{"compound": "tantalum metal", "space_group": "No. 229", "system": "Ta-site Sc impurity at the screw dislocation (b = 1/2⟨111⟩), 1/2⟨111⟩ dislocation, line along ⟨111⟩, one defect every 8.5 Å along the dislocation", "method": "PBEsol", "shortest interatomic distance to Sc at the core [Å]": 2.82, "Löwdin charge on Sc at the dislocation core [e]": 0.27, "distance of the lowest-energy site from the dislocation core centre [Å]": 1.5, "Voronoi excess volume of its most favourable core site before segregation [%]": 2.5}